{"compound": "a parallel bilayer of WSe2 in AbA AbA stacking", "system": "at -2% biaxial strain, sites lettered from the bottom, anions in capitals", "method": "DFT (LDA)", "remark": "not checked against measurements", "energy relative to AbA BcB stacking [meV per unit cell]": 62.79, "interlayer spacing between the facing atomic planes [Å]": 3.819}
{"compound": "a bilayer of WSSe (Se-W-S from the bottom) on WSe2 with its upper layer shifted 5/6 of the cell's long diagonal from AbA AbA stacking", "system": "sites lettered from the bottom, anions in capitals, strained to a common lattice, AbA BcB is at 1/3", "method": "r²SCAN+rVV10", "remark": "not checked against measurements", "energy relative to AbA BcB stacking [meV per unit cell]": 40.67, "interlayer spacing between the facing atomic planes [Å]": 3.636, "electrostatic potential step (vacuum above minus below) [mV]": -692.3}
{"compound": "a parallel bilayer of H-MoTe2 midway between AbA BcB and AbA CaC stacking", "system": "at -4% biaxial strain, sites lettered from the bottom, anions in capitals", "method": "HSE06-D3(BJ) on r²SCAN+rVV10 geometries", "remark": "not checked against measurements; sensitive to the layer spacing, which this method didn't relax", "energy relative to AbA BcB stacking [meV per unit cell]": 35.32}
{"compound": "stack of two identically oriented MoSe₂ monolayers with an interlayer registry halfway between AbA BcB and AbA CaC", "system": "stacking written from the bottom layer up, anion sites capitalized", "method": "HSE06-D3(BJ) on r²SCAN+rVV10 geometries", "remark": "not checked against measurements; sensitive to the layer spacing, which this method didn't relax", "energy relative to AbA BcB stacking [meV per unit cell]": 29.87}
{"compound": "parallel bilayer of MoSe2 on WSe2 midway between AbA BcB and AbA CaC stacking", "system": "site order bottom to top, uppercase = anion, coherently strained layers", "method": "DFT (LDA)", "remark": "not checked against measurements", "energy relative to AbA BcB stacking [meV per unit cell]": 20.34, "interlayer spacing between the facing atomic planes [Å]": 3.203, "electrostatic potential step (vacuum above minus below) [mV]": -38.5}
{"compound": "bilayer of WSSe (S-W-Se from the bottom) on MoSSe (Se-Mo-S from the bottom) midway between AbA BcB and AbA CaC stacking", "system": "site order bottom to top, uppercase = anion, coherently strained layers", "method": "optB86b-vdW", "remark": "not checked against measurements; sensitive to the choice of valence shells", "energy relative to AbA BcB stacking [meV per unit cell]": 15.81, "interlayer spacing between the facing atomic planes [Å]": 3.125}
{"compound": "bilayer of MoSSe (S-Mo-Se from the bottom) on WSe2 midway between AbA BcB and AbA CaC stacking", "system": "site order bottom to top, uppercase = anion, coherently strained layers", "method": "optB86b-vdW", "remark": "not checked against measurements; sensitive to the choice of valence shells", "energy relative to AbA BcB stacking [meV per unit cell]": 20.82, "interlayer spacing between the facing atomic planes [Å]": 3.204}
{"compound": "bilayer of MoSSe (S-Mo-Se from the bottom) on MoSe2 with its upper layer shifted 5/6 of the cell's long diagonal from AbA AbA stacking", "system": "sites lettered from the bottom, anions in capitals, strained to a common lattice, AbA BcB is at 1/3", "method": "r²SCAN+rVV10", "remark": "not checked against measurements", "energy relative to AbA BcB stacking [meV per unit cell]": 49.58, "interlayer spacing between the facing atomic planes [Å]": 3.523, "electrostatic potential step (vacuum above minus below) [mV]": 671.4}
{"compound": "a bilayer of H-WSTe (Te-W-S from the bottom) on WSe2 midway between AbA BcB and AbA CaC stacking", "system": "sites lettered from the bottom, anions in capitals, strained to a common lattice", "method": "rev-vdW-DF2", "remark": "not checked against measurements; sensitive to the choice of valence shells", "energy relative to AbA BcB stacking [meV per unit cell]": 11.57, "interlayer spacing between the facing atomic planes [Å]": 3.497}
{"compound": "parallel-stacked bilayer WS₂ in AbA AbA registry", "system": "εxx = εyy = -2%, atomic planes listed from the bottom, A/B/C for anions and a/b/c for cations", "method": "optB86b-vdW", "remark": "not checked against measurements; sensitive to the choice of valence shells", "energy relative to AbA BcB stacking [meV per unit cell]": 61.00, "interlayer spacing between the facing atomic planes [Å]": 3.649}
{"compound": "bilayer of MoSSe (S-Mo-Se from the bottom) on MoSSe (Se-Mo-S from the bottom) in AbA AbA stacking", "system": "stacking written from the bottom layer up, anion sites capitalized", "method": "DFT (LDA)", "remark": "not checked against measurements", "energy relative to AbA BcB stacking [meV per unit cell]": 77.57, "interlayer spacing between the facing atomic planes [Å]": 3.634}
{"compound": "two-layer vdW heterostructure stacked AbA CaC with MoSe₂ beneath H-WSTe (S-W-Te from the bottom)", "system": "site order bottom to top, uppercase = anion, coherently strained layers", "method": "r²SCAN+rVV10", "remark": "not checked against measurements", "energy relative to AbA BcB stacking [meV per unit cell]": 5.06, "interlayer spacing between the facing atomic planes [Å]": 3.162, "electrostatic potential step (vacuum above minus below) [mV]": 1498.8, "interlayer shear mode of rigid layers [cm-1]": 15.0, "interlayer breathing mode of rigid layers [cm-1]": 27.4, "electron transfer from the lower layer to the upper [×10¹² cm⁻²]": -0.63}
{"compound": "parallel-stacked bilayer MoS₂ in AbA AbA registry", "system": "εxx = εyy = +2%, atomic planes listed from the bottom, A/B/C for anions and a/b/c for cations", "method": "r²SCAN+rVV10", "remark": "not checked against measurements", "energy relative to AbA BcB stacking [meV per unit cell]": 73.22, "interlayer spacing between the facing atomic planes [Å]": 3.711}
{"compound": "bilayer of H-MoSTe (S-Mo-Te from the bottom) on MoSe2 midway between AbA BcB and AbA CaC stacking", "system": "site order bottom to top, uppercase = anion, coherently strained layers", "method": "DFT (LDA)", "remark": "not checked against measurements", "energy relative to AbA BcB stacking [meV per unit cell]": 28.82, "interlayer spacing between the facing atomic planes [Å]": 3.037, "electrostatic potential step (vacuum above minus below) [mV]": 1323.9}
{"compound": "a parallel bilayer of H-WTe2 on H-MoTe2 in AbA CaC stacking", "system": "sites lettered from the bottom, anions in capitals, strained to a common lattice", "method": "rev-vdW-DF2", "remark": "not checked against measurements; sensitive to the choice of valence shells", "energy relative to AbA BcB stacking [meV per unit cell]": -2.49, "interlayer spacing between the facing atomic planes [Å]": 3.443}